P4/nmm calcium hydride iodide (001)/P4$_2$/mnm zinc antimonate (100) stack by r2SCAN+rVV10 → work per unit area to separate the interface into two free surfaces 0.21 J/m^2, minimum atom–atom distance between film and substrate 3.03 Å, interface dipole Δ -0.37 eV
Pm-3n Nb$_3$Te(100)/I4/mcm pentaniobium trisilicide (100) stack by r2SCAN+rVV10 → work per unit area to separate the interface into two free surfaces 4.17 J/m^2, minimum atom–atom distance between film and substrate 2.56 Å, contact potential across the interface -0.87 eV
P31c germanium nitride (10-10)/I-42d copper aluminum ditelluride (110) stack by r2SCAN+rVV10 → work per unit area to separate the interface into two free surfaces 1.28 J/m^2, minimum atom–atom distance between film and substrate 1.81 Å, interface dipole Δ -0.13 eV
scandium trialuminide (111) deposited on yttrium monosilicide (111) by r2SCAN+rVV10 → reversible work per unit area to separate the interface into two free surfaces 2.08 J/m^2, work of adhesion W$_{ad}$ (at most 2γ_metal) 2.08 J/m^2, contact angle 67 deg, film–substrate separation 2.13 Å
C2/c Y$_2$MoO$_6$(100)/P2/c yttrium tantalate (001) stack by r2SCAN+rVV10 → work per unit area to separate the interface into two free surfaces 1.85 J/m^2, minimum atom–atom distance between film and substrate 1.90 Å, interface dipole Δ -1.28 eV
gold(111) deposited on yttrium orthovanadate (110) by r2SCAN+rVV10 (remark: this method failed a lab check: a work of adhesion's change between two substrates) → reversible work per unit area to separate the interface into two free surfaces 0.47 J/m^2, work of adhesion W$_{ad}$ (at most 2γ_metal) 0.47 J/m^2, contact angle 128 deg
P-4m2 InGaSb$_2$(100) [zincblende (110)]/P-4m2 AlInP$_2$(112) [zincblende (110)] stack by r2SCAN+rVV10 → work per unit area to separate the interface into two free surfaces 0.83 J/m^2, minimum atom–atom distance between film and substrate 2.30 Å, interface dipole Δ -0.45 eV
Fm-3m lanthanum monoselenide (100)/F-43m gallium phosphide (100) stack by r2SCAN+rVV10 (remark: this method failed a lab check: work of separation) → work per unit area to separate the interface into two free surfaces 1.37 J/m^2
P6$_3$/mmc zinc(0001)/R-3m strontium uranate (01-12) stack by r2SCAN+rVV10 (remark: this method failed a lab check: work of separation) → work per unit area to separate the interface into two free surfaces 0.80 J/m^2
Immm Nb$_3$B$_4$(001)/P4/nmm lanthanum fluorosulfide (001) stack by r2SCAN+rVV10 (remark: this method failed a lab check: work of separation) → work per unit area to separate the interface into two free surfaces 1.96 J/m^2
Pnma TaVO$_5$(010)/Fm-3m strontium fluoride (111) stack by r2SCAN+rVV10 → work per unit area to separate the interface into two free surfaces 0.97 J/m^2, minimum atom–atom distance between film and substrate 1.97 Å, interface dipole Δ 1.80 eV
Cmcm CaAg(010)/P-31m strontium metaantimonate (10-12) stack by r2SCAN+rVV10 (remark: this method failed a lab check: work of separation) → work per unit area to separate the interface into two free surfaces 2.37 J/m^2
Fm-3m dirhodium phosphide (110)/Cmcm scandium monosilicide (010) stack by r2SCAN+rVV10 → work per unit area to separate the interface into two free surfaces 3.40 J/m^2, minimum atom–atom distance between film and substrate 2.39 Å, contact potential across the interface 2.23 eV
Im-3 iridium triarsenide (110)/Pnma lanthanum yttrium oxide (100) stack by r2SCAN+rVV10 → work per unit area to separate the interface into two free surfaces 1.24 J/m^2, minimum atom–atom distance between film and substrate 1.92 Å, interface dipole Δ 0.72 eV
P4/mmm iron platinum (001)/Fm-3m SnF$_3$(100) stack by r2SCAN+rVV10 (remark: this method failed a lab check: work of separation) → work per unit area to separate the interface into two free surfaces 1.96 J/m^2
I4/mmm tungsten disilicide (001)/I4/mcm dicobalt boride (101) stack by r2SCAN+rVV10 → work per unit area to separate the interface into two free surfaces 4.53 J/m^2, minimum atom–atom distance between film and substrate 1.99 Å, contact potential across the interface 0.06 eV
P2$_1$/c lanthanum tantalate (100)/P6$_3$/m silicon nitride (10-10) stack by r2SCAN+rVV10 → work per unit area to separate the interface into two free surfaces 2.35 J/m^2, minimum atom–atom distance between film and substrate 1.69 Å, interface dipole Δ -2.93 eV
P-4m2 AlInAs$_2$(100) [zincblende (110)]/F-43m zinc selenide (110) stack by r2SCAN+rVV10 → reversible work per unit area to separate the interface into two free surfaces 1.46 J/m^2, d$_{min}$ across the interface 2.39 Å, interface dipole Δ 0.10 eV
P2$_1$/c molybdenum dioxide (10-1)/Cm ScAl$_3$N$_4$(010) [wurtzite (11-20)] stack by r2SCAN+rVV10 (remark: this method failed a lab check: work of separation) → work per unit area to separate the interface into two free surfaces 2.11 J/m^2
Pnma CaTiO3(001) on F-43m GaAs(110) by r2SCAN+rVV10 → work per unit area to separate the interface into two free surfaces 1.24 J/m^2, minimum atom–atom distance between film and substrate 1.97 Å, interface dipole Δ -1.74 eV
Ia-3 lutetium oxide (100)/P2$_1$/m titanium trisulfide (001) stack by r2SCAN+rVV10 → work per unit area to separate the interface into two free surfaces 0.64 J/m^2, minimum atom–atom distance between film and substrate 1.55 Å, interface dipole Δ -0.82 eV
CuPd(110) on HfSiO4(100) (zircon structure) by r2SCAN+rVV10 (remark: this method failed a lab check: a work of adhesion's change between two substrates) → reversible work per unit area to separate the interface into two free surfaces 1.00 J/m^2, work of adhesion W$_{ad}$ (at most 2γ_metal) 1.00 J/m^2, contact angle 119 deg
I4/mmm La$_2$BiO$_2$(101)/P4/mmm CoPt(100) stack by r2SCAN+rVV10 → work per unit area to separate the interface into two free surfaces 2.29 J/m^2, minimum atom–atom distance between film and substrate 2.56 Å, contact potential across the interface -1.40 eV
P6$_3$/mmc Pt$_2$Si$_3$(10-10)/Pm-3m lead titanate (100) stack by r2SCAN+rVV10 (remark: this method failed a lab check: work of separation) → work per unit area to separate the interface into two free surfaces 1.37 J/m^2
F-43m AlAs(110) on Pmc21 AlGaN2(100) [wurtzite (11-20)] by r2SCAN+rVV10 → work per unit area to separate the interface into two free surfaces 1.41 J/m^2, minimum atom–atom distance between film and substrate 1.84 Å, interface dipole Δ 0.11 eV
R-3 NiTiO3(0001) on Fm-3m PbSe(111) by r2SCAN+rVV10 → work per unit area to separate the interface into two free surfaces 0.82 J/m^2, minimum atom–atom distance between film and substrate 2.44 Å, interface dipole Δ 0.37 eV
P4/mmm NbRu(101)/I-42m copper zinc germanium sulfide (001) stack by r2SCAN+rVV10 (remark: this method failed a lab check: work of separation) → work per unit area to separate the interface into two free surfaces 2.29 J/m^2
Pm-3m TmIn$_3$(100)/Fm-3m rubidium hexachloroplumbate (100) stack by r2SCAN+rVV10 (remark: this method failed a lab check: work of separation) → work per unit area to separate the interface into two free surfaces 0.35 J/m^2
copper(111) deposited on strontium molybdate (001) by r2SCAN+rVV10 (remark: this method failed a lab check: a work of adhesion's change between two substrates) → reversible work per unit area to separate the interface into two free surfaces 0.63 J/m^2, work of adhesion W$_{ad}$ (at most 2γ_metal) 0.63 J/m^2, contact angle 131 deg
tungsten(110) deposited on Sc-terminated scandium diboride (11−21) by r2SCAN+rVV10 → reversible work per unit area to separate the interface into two free surfaces 3.03 J/m^2, work of adhesion W$_{ad}$ (at most 2γ_metal) 3.03 J/m^2, contact angle 103 deg, film–substrate separation 1.94 Å
Fm-3m lithium telluride (110)/I4$_1$/a hafnium germanate (112) stack by r2SCAN+rVV10 → work per unit area to separate the interface into two free surfaces 1.03 J/m^2, minimum atom–atom distance between film and substrate 1.81 Å, interface dipole Δ -1.44 eV
silver(111) deposited on ruthenium monosilicide (110) by r2SCAN+rVV10 → reversible work per unit area to separate the interface into two free surfaces 2.35 J/m^2, work of adhesion W$_{ad}$ (at most 2γ_metal) 2.35 J/m^2, contact angle 26 deg, film–substrate separation 2.41 Å